First-principles data

r2SCAN predicts that Y₂FeAl₅Ga (No. 107) (remark: doubtful) has a ΔE_mix vs. Fm3̄m Y₂FeGa₆ and Fm3̄m Y₂FeAl₆ of -0.484 meV atom⁻¹ and a Poisson's ratio (Voigt–Reuss–Hill average) of 0.322.